DFT results

crystal, space group, case, method, remark, result
monoclinic HfO₂, P2₁/c, "Li-Si pair (Liᵢ–Si_{Hf}), charge -1, C1 symmetry, local vibrational mode: the only one, mainly a stretch of O-Si", r2SCAN, may lie within the host's longitudinal optical band, normalized kinetic energy distribution (KED) weight in the mode for a neighboring O atom 1.70 Å away from the defect's Si 0.59; KE(defect Si)/KE(mode) 0.16; normalized kinetic energy distribution (KED) weight in the mode for a neighboring O atom 1.71 Å away from the defect's Si 0.07; normalized kinetic energy distribution (KED) weight in the mode for a neighboring O atom 1.77 Å away from the defect's Si 0.03; KE(defect Li)/KE(mode) 0.02
beta-Si3N4, P63/m, "C on Si's site next to interstitial H, charge -1, Cs symmetry, local vibrational mode: the 2nd highest of 4 found about its light atoms, a bend or wag of H across its bond to C", r2SCAN, "the defect has a further local mode, which wasn't calculated", KE(defect H)/KE(mode) 0.92; KE(defect C)/KE(mode) 0.03; normalized kinetic energy distribution (KED) weight in the mode for a neighboring N atom 1.48 Å away from the defect's C 0.03; angle of the mode eigenvector to the crystallographic c axis at the defect's hydrogen atom 90 °
GaN, -, "N-H pair (Nᵢ–Hᵢ), charge 0, C1 symmetry, local vibrational mode: the 7th highest of 8, in a phonon gap", r2SCAN, -, normalized kinetic energy distribution (KED) weight in the mode for a neighboring N atom 1.02 Å away from the defect's H 0.41; KE(defect N)/KE(mode) 0.23; fractional contribution to the mode kinetic energy from a Ga neighbour 1.87 Å away from the N of the defect 0.09; fraction of the mode's kinetic energy on a nearby Ga atom 0.06; KE(defect H)/KE(mode) 0.04; fractional contribution to the mode kinetic energy from a Ga neighbour 1.86 Å away from the N of the defect 0.03
low quartz (SiO₂), -, "O-O pair (Oᵢ–Oᵢ), charge -2, C1 symmetry, local vibrational mode: the only one found about its light atoms, shared by the defect's O and O, in a phonon gap", r2SCAN, further local modes may be missing, fraction of the mode's kinetic energy on one of the two O atoms of the defect 0.48; E_kin(atom)/E_kin(mode) for the other of the two O atoms in the defect 0.47; vibration angle from the c-axis for one of the two defect O atoms 13 °
Si, -, "H-Zn pair (Hᵢ–Zn_{Si}), charge -1, Cs symmetry, local vibrational mode: the highest of 2, mainly a stretch of Si-H", r2SCAN, -, KE(defect H)/KE(mode) 0.98; fractional contribution to the mode kinetic energy from a Si neighbour 1.50 Å away from the H of the defect 0.02; angle between ⟨111⟩ and the displacement of the defect H atom 6 °
α-Al2O3, R-3c, "C on Al's site next to C on Al's site, charge -4, C1 symmetry, local vibrational mode: the 3rd highest of 5, mainly a stretch of O-C", r2SCAN, -, fraction of the mode's kinetic energy on one of the two C atoms of the defect 0.49; normalized kinetic energy distribution (KED) weight in the mode for a neighboring O atom 1.36 Å away from the defect's C 0.35; E_kin(atom)/E_kin(mode) for the other of the two C atoms in the defect 0.07; normalized kinetic energy distribution (KED) weight in the mode for a neighboring O atom 1.44 Å away from the defect's C 0.03; vibration angle from the c-axis for one of the two defect C atoms 42 °